{"formula": "clean C54-TiSi2(001)", "case": "surface Si atom (bonded to 2 Si and 4 Ti, and to Ti of the adsorbate; 0.1 Å below the adsorbate-free surface's top heavy atom) beside reacted Ti(NEtMe)4 (split into C9H24N3Ti (on Si and Ti) and C3H8N (on Ti)), areal coverage of 0.64 per square nanometer", "xc": "r²SCAN+rVV10", "remark": "the thin slab distorts; the surface is metastable, as it has a lower form; other products may be lower", "shortest bond length Si-Si [Å]": 2.43, "longest bond length Si-Si [Å]": 2.54, "shortest bond length Si-Ti [Å]": 2.57, "longest bond length Si-Ti [Å]": 2.80, "bond length Si-Ti (to the adsorbate) [Å]": 2.66}